With r²SCAN, we obtain for Li5Mn2Fe5O12 (C2, No. 5) a magnetic moment per atom of 0.06 μB per atom.